DFT-r2SCAN run on amorphous In-Ga-Zn-O (In:Ga:Zn = 1:1:2), O atom (neighbours Zn at 1.94 Å (which has 4 O), Ga at 1.98 Å (4 O), In at 2.24 Å (5 O), In at 2.32 Å (6 O); 2.32 Å from the defect) at an O vacancy (charge +2; the missing O was bonded to 2 Ga and 1 Zn; nearest metals Ga at 2.1 Å, Zn at 2.4 Å, Zn at 3.1 Å, Ga at 3.2 Å and Zn at 3.5 Å) (remark: not checked against measurements; a learned potential made the glass; without the cell's charged background, about 0.2 eV higher per unit of positive charge; with the core hole its sign may differ) finished: initial-state O 1s core-level binding energy shift relative to the O average in the defect-free film = 1.01 eV, initial-state O 1s core-level shift (CLS) from the same atom's binding energy in the pristine structure = 1.04 eV
DFT-r2SCAN run on amorphous In-Ga-Zn oxide (In:Ga:Zn = 1:4:1), O atom (bonded to 3 Ga; 2.50 Å from the defect) at an O vacancy holding one H (charge -1; as H on metal; the missing O was bonded to 1 In and 2 Ga; nearest metals Ga at 1.7 Å, In at 1.8 Å, Ga at 2.3 Å, Ga at 3.2 Å and Ga at 3.3 Å) (remark: not checked against measurements; a learned potential made the glass; metals trap two of the electrons, and in HSE06 such forms are almost never as stable as charge +1; without the cell's charged background, about 0.2 eV higher per unit of positive charge; with the core hole its sign may differ) finished: initial-state O 1s core-level binding energy shift relative to the O average in the defect-free film = 0.31 eV, initial-state O 1s core-level shift (CLS) from the same atom's binding energy in the pristine structure = -0.23 eV
DFT-r2SCAN run on a-InGaZnO4 cooled at a rate of 270 × 10¹² K/s, O atom (bonded to 1 In, 1 Ga and 1 Zn; 2.74 Å from the defect) at an O vacancy holding one H (charge +1; as H on metal; the missing O was bonded to 2 In, 1 Ga and 1 Zn; nearest metals Ga at 1.8 Å, In at 2.2 Å, In at 2.3 Å, Zn at 2.4 Å and In at 3.6 Å) (remark: not checked against measurements; a learned potential made the glass; without the cell's charged background, about 0.2 eV higher per unit of positive charge; with the core hole its sign may differ) finished: initial-state O 1s core-level binding energy shift relative to the O average in the defect-free film = -0.20 eV, initial-state O 1s core-level shift (CLS) from the same atom's binding energy in the pristine structure = 0.08 eV
DFT-r2SCAN run on amorphous In-Ga-Zn oxide (In:Ga:Zn = 5:1:3), O atom (bonded to 2 In, 1 Ga and 1 Zn; 3.22 Å from the defect) at an O vacancy (charge +2; the missing O was bonded to 2 In, 1 Ga and 1 Zn; nearest metals In at 2.3 Å, In at 2.3 Å, Zn at 2.5 Å, Ga at 2.9 Å and In at 3.3 Å) (remark: not checked against measurements; a learned potential made the glass; the structure isn't a minimum in HSE06; includes a lasting rearrangement of the glass; without the cell's charged background, about 0.2 eV higher per unit of positive charge; with the core hole its sign may differ) finished: initial-state O 1s core-level binding energy shift relative to the O average in the defect-free film = 0.69 eV, initial-state O 1s core-level shift (CLS) from the same atom's binding energy in the pristine structure = 0.06 eV
DFT-r2SCAN run on amorphous In-Ga-Zn oxide (In:Ga:Zn = 4:2:3), O atom (bonded to 3 In and 1 Zn; to 2 In and 1 Zn without the defect; 3.26 Å from the defect) at interstitial H (charge -1; as a hydroxyl; nearest metals Zn at 2.3 Å, Ga at 2.3 Å, Zn at 2.6 Å, Zn at 2.7 Å and In at 2.7 Å) (remark: not checked against measurements; a learned potential made the glass; metals trap two of the electrons, and in HSE06 such forms are almost never as stable as charge +1; without the cell's charged background, about 0.2 eV higher per unit of positive charge; with the core hole its sign may differ) finished: initial-state O 1s core-level binding energy shift relative to the O average in the defect-free film = -0.30 eV, initial-state O 1s core-level shift (CLS) from the same atom's binding energy in the pristine structure = -0.12 eV
DFT-r2SCAN run on amorphous In-Ga-Zn-O (In:Ga:Zn = 3:1:2), O vacancy holding one H (charge -1; with two electrons trapped on metals) (remark: not checked against measurements; a learned potential made the glass; without the cell's charged background, about 0.2 eV higher per unit of positive charge; with the core hole its sign may differ; most sites may ionize in a larger cell; some sites include a lasting rearrangement of the glass; most sites are probably less stable than at charge +1) finished: average over 10 defect sites of the mean initial-state O 1s core-level binding-energy shift of O atoms within 4 Å of the defect, relative to the same atoms without the defect = -0.05 eV, initial-state ΔEB(O 1s) (mean for the defect's O neighbors within 4 Å, referenced to the same atoms in the defect-free cell, lowest of 10 sites) = -0.22 eV, defect-induced change in the average initial-state 1s binding energy of the same oxygen atoms within 4 Å of the defect (maximum across 10 sites) = 0.12 eV
DFT-r2SCAN run on amorphous In-Ga-Zn-O (In:Ga:Zn = 10:1:1), O atom (neighbours In at 2.04 Å (which has 5 O), In at 2.08 Å (5 O), In at 2.22 Å (5 O); 2.71 Å from the defect) at interstitial H (charge -1; as H on metal; nearest metals In at 1.8 Å, In at 1.8 Å, In at 3.2 Å, In at 3.3 Å and In at 3.5 Å) (remark: not checked against measurements; a learned potential made the glass; usually not the lowest form at this charge; includes a lasting rearrangement of the glass; without the cell's charged background, about 0.2 eV higher per unit of positive charge; with the core hole its sign may differ) finished: initial-state O 1s core-level binding energy shift relative to the O average in the defect-free film = -0.16 eV, initial-state O 1s core-level shift (CLS) from the same atom's binding energy in the pristine structure = -0.68 eV
DFT-r2SCAN run on amorphous In-Zn oxide (In:Zn = 1:5), O atom (bonded to 4 Zn; 3.40 Å from the defect) at interstitial H (charge -1; as a hydroxyl; nearest metals Zn at 2.4 Å, Zn at 2.5 Å, Zn at 2.5 Å, Zn at 2.6 Å and Zn at 2.7 Å) (remark: not checked against measurements; a learned potential made the glass; metals trap two of the electrons, and in HSE06 such forms are almost never as stable as charge +1; includes a lasting rearrangement of the glass; without the cell's charged background, about 0.2 eV higher per unit of positive charge; with the core hole its sign may differ) finished: initial-state O 1s core-level binding energy shift relative to the O average in the defect-free film = -0.04 eV, initial-state O 1s core-level shift (CLS) from the same atom's binding energy in the pristine structure = 0.03 eV